First-principles data

WC predicts that Ni3AuBi8(0001) in R-3 (3.7 Å thick film) has a workfunction of 3.82 eV.
LDA gives a (0001)-oriented film of MnIr2Al4 (around 13 Å in thickness, indices relative to the ordered structure's axes, outermost Al exchanged for In) a workfunction of 4.22 eV.
r2SCAN+SOC gives Sc2Pt4AlGe(010) in Amm2 (7.0 Å thick film) a workfunction of 3.92 eV.
r2SCAN gives In replacing W in a sheet of ordered W0.5Mo0.5S1.5Se0.5 (site fraction 1/6) (remark: doubtful) a workfunction of 5.67 eV.
HSE06 gives Ti4VGe3(101) in I4/mcm (8.8 Å thick film) a workfunction of 3.80 eV.
r2SCAN predicts that Ta5Co(100) in C2/m (19.2 Å thick film) has a workfunction of 4.06 eV.
HSEsol gives the (10-10) surface of BaPdAg2In4 in R-3m (4.0 Å film) a workfunction of 3.80 eV.
r2SCAN+rVV10 predicts that Hf6MnZn5(001) in Immm (13.7 Å thick film) has a workfunction of 4.52 eV.